Calculations on Li2TlGaS4 in I-4 with evGW0@r²SCAN yield a calculated band gap of 3.43 eV.
With PBEsol+U+SOC, we obtain for Ca$_2$VO$_3$ in Immm a calculated band gap of 2.43 eV.
Calculations on CsRbV2N4 in F-43m with HSE12s yield a calculated band gap of 1.44 eV.
Calculations on MgCd$_2$ZnTe$_4$ in R3m with HSE yield a calculated band gap of 1.78 eV.
Calculations on Sc$_2$TiRu$_3$Si$_3$ in Amm2 with HSE yield a calculated band gap of 0.00 eV.
With r²SCAN, we obtain for Fe6Al3V2Si in Cmmm a calculated band gap of 0.00 eV.
Calculations on Cd$_3$HgSSe$_3$ in Amm2 with HSE yield a calculated band gap of 1.05 eV.
With HISS, we obtain for YNi$_2$Ga$_2$C in P4/mmm a calculated band gap of 0.00 eV.
Calculations on Cd$_4$SnS$_5$ in Imm2 with HSE yield a calculated band gap of 1.97 eV.
Calculations on LiZnSbO$_4$ in I$\bar{4}$ with HSE yield a calculated band gap of 3.85 eV.
Calculations on Ba3MoO6 in C2/m (-1% biaxial strain in the (010) plane) with GGA-PBEsol yield a calculated band gap of 1.99 eV.
With HSE, we obtain for Ag$_3$TaSe$_4$ in P$\bar{4}$3m a calculated band gap of 2.52 eV.
With DD-r²SCANH, we obtain for Cs$_5$AuO$_2$S in P4/mmm a calculated band gap of 3.52 eV.
With HSE, we obtain for Ge$_4$RuP$_4$ in P1 (biaxial ε$_∥$ = -3%, (001) plane) a calculated band gap of 1.86 eV.
With HSE, we obtain for CsCd$_4$P$_2$As in P4/mmm (constrained to the CsMg$_4$P$_2$As lattice) a calculated band gap of 1.04 eV.
With SCAN+rVV10, we obtain for In$_2$Ga$_2$AsP$_3$ in C2 a calculated band gap of 1.17 eV.